Calculations on TiFeCoGa (F-43m) with DFT (r2SCAN) yield an average Bader charge of Ti of 1.36 e, an average Bader charge of Fe of -0.56 e, an average Bader charge of Co of -0.78 e and an average Bader charge of Ga of -0.01 e.

Calculations on RbTlFeCl5 (C2/c, #15) with r²SCAN+U+rVV10 yield an average Bader charge of Rb of 0.88 e, an average Bader charge of Tl of 0.77 e, an average Bader charge of Fe of 1.61 e and an average Bader charge of Cl of -0.65 e.